Q: What does DFT-PBEsol give for NaLiTaNbO$_{6}$ [C2, #5]?
A: The mean distance from Li to its 4 nearest neighbours is 2.036 Å and the mean distance from Na to its 4 nearest neighbours is 2.341 Å.

Task: estimate the DFT-PBEsol result for Cs4LiAgV2O8 [Cm].
Answer: mean distance from Li to its 4 nearest neighbours 1.988 Å and mean distance from Ag to its 4 nearest neighbours 2.257 Å

Task: estimate the DFT-PBE result for Li$_{4}$B$_{2}$O$_{5}$ [C2/c, #15].
Answer: mean distance from Li to its 4 nearest neighbours 2.038 Å